Calculated properties

We ran DFT (PBEsol) on tetragonal ordered Cs0.5Rb0.5K2TeH (I4/mmm, tetragonal) (-4.5% uniaxial strain along [110]) and found that its energy relative to the unstrained cell is 6.293 meV/atom and its uniaxial stress, positive in tension is -1.423 GPa.

When tetragonal intermetallic Y2ScCu3 (P4/mmm, tetragonal) is calculated with HSE06 hybrid DFT, the density of states within about 0.2 eV of the Fermi level is 0.491 states/eV per atom.

We ran DFT (PBEsol) on orthorhombic Al3P2As (Imm2, orthorhombic) and found that its calculated band gap is 1.34 eV.

We ran r2SCAN meta-GGA on cubic intermetallic CuPbBi (F-43m, cubic) and found that its bulk modulus is 60 GPa.